Simulation summary

## pristine (-111) facet of m-HfO2, surface Hf atom (bonded to 6 O, and to C of the adsorbate; 0.8 Å below the adsorbate-free surface's top heavy atom) beside intact adsorbed AlEt3, adsorbed at an areal density of 0.76/nm²
HSE06 ΔSCF on r2SCAN+rVV10 geometries results
remark: its lab check passed, but had no case like this; less sure for a transition metal in a compound
XPS chemical shift of Hf 4f7/2 from the substrate component: 0.06 eV

## α-cristobalite SiO2(101) surface with 4.9 single silanol groups per nm², Hf atom (in Cl3H2Hf2O3; bonded to 2 O and 3 Cl) of the adsorbed product of the step Hf-O-H* + HfCl4 → Hf-O-HfCl3* + HCl (earlier: HfCl4 binds at O-H and loses Cl as HCl, then H2O replaces the grafted group's Cl with OH, releasing HCl (three times)), adsorbed at an areal density of 0.61/nm²
r2SCAN ΔSCF on r2SCAN+rVV10 geometries results
remark: not checked against measurements; the product may have lower forms; less sure for a transition metal in a compound
ΔEB(Hf 4f7/2) relative to Hf bound to 4 Cl in HfCl4(g): -1.28 eV
initial-state component of the Hf 4f7/2 binding energy shift with respect to Hf coordinated by 4 Cl atoms in gaseous HfCl4: -0.67 eV
core-hole screening part of the Hf 4f7/2 CLS relative to Hf coordinated to 4 Cl in an isolated HfCl4 molecule: -0.61 eV

## β-Si3N4 (0001) facet functionalized with NH2 at 6.0/nm² and NH at 6.0/nm², Hf atom (in AlCl2H5HfN3; bonded to 3 N, and to 4 N of the surface) of the adsorbed product of the step Hf-N-H* + AlCl3 → Hf-N-AlCl2* + HCl (earlier: HfCl4 binds at N-H and loses Cl as HCl, then NH3 replaces the grafted group's Cl with NH2, releasing HCl (three times)), adsorbed at an areal density of 0.67/nm²
r2SCAN ΔSCF on r2SCAN+rVV10 geometries results
remark: not checked against measurements; the product may have lower forms; less sure for a transition metal in a compound
ΔEB(Hf 4f7/2) relative to Hf bound to 4 Cl in HfCl4(g): -4.91 eV
initial-state component of the Hf 4f7/2 binding energy shift with respect to Hf coordinated by 4 Cl atoms in gaseous HfCl4: -3.69 eV
core-hole screening part of the Hf 4f7/2 CLS relative to Hf coordinated to 4 Cl in an isolated HfCl4 molecule: -1.22 eV